Calculated properties

bare Ru(0001) versus amorphous HfO2 with 6.7 OH per nm², initial uptake of (cyclopentadienyl)tris(dimethylamido)hafnium after the inhibitor C6H6 (100 Pa; a layer with a one-molecule gap in each cell wherever it stays), precursor at 10 Pa by transition-state theory on rev-vdW-DF2//r2SCAN+rVV10 (no better than guessing on published processes) (remark: this method missed its lab check on sticking probabilities; first steps on ideal surfaces, not a film's selectivity; one patch of a glass that a learned potential made; this approach missed its lab check on selectivity; uptake on Ru(0001) is rough) → log10[uptake rate on Ru(0001) / uptake rate on HfO2] at 150 °C -2.6